Computed values

[DD-PBE0 on HSE06 geometries] alpha-alumina, cobalt dopant on an aluminum site (Co_Al), charge -1, spin 3/2, about C3 symmetry, nucleus: Al with 6 O at 1.81 to 1.99 Å, 3.18 Å from the atom with the most spin, mean of 3 alike: ²⁷Al nuclear quadrupole coupling constant (NQCC) = -3.99 MHz, spin density integrated over the atom's Voronoi cell = 0.001 electrons
[HSE06 hybrid DFT] 2H-aluminum nitride, carbon-oxygen pair (C_N–O_N), charge +1, spin 1/2, about C1 symmetry, nucleus: Al with 2 N at 1.86 to 1.87 Å, 1 C at 1.91 Å and 1 O at 1.96 Å, 1.91 Å from the atom with the most spin: ²⁷Al nuclear quadrupole coupling constant (NQCC) = 16.0 MHz, EFG asymmetry parameter η = 0.47, spin density integrated over the atom's Voronoi cell = 0.003 electrons, s-orbital spin population in the atom's PAW sphere = -0.004 electrons, spin-up minus spin-down p occupation in the atom's PAW sphere = -0.004 electrons, d-orbital spin population in the atom's PAW sphere = 0.004 electrons